| Formula | System | Method | Remark | Result |
|---|---|---|---|---|
| rutile TiO2 | Hg-for-Ti substitution, charge -1, spin 1/2, about Ci symmetry, nucleus: O with 2 Ti at 1.89 to 1.90 Å and 1 Hg at 2.11 Å, 2.11 Å from the atom with the most spin, mean of 2 alike | r²SCAN on HSE06 geometries | this charge is never the stable one; in a test radical the isotropic part was over 25% off the all-electron value | ¹⁷O isotropic hyperfine coupling constant -37.2 MHz; ¹⁷O dipolar hyperfine coupling T (A∥ = a_iso + 2T) -11.8 MHz |
| free-standing (100) slab of nonpolar orthorhombic (Pbcn) Hf0.5Zr0.5O2 with 6 cation layers | indexed on a 4.9 × 5.7 × 5.2 Å cell, Hf and Zr in alternate planes, with 1 HF taken up on each face per 30 Å² cell | PBEsol on r²SCAN+rVV10 geometries | not checked against measurements; the bare film is only metastable | E_ads per HF on the clean slab (negative if exothermic) -2.388 eV |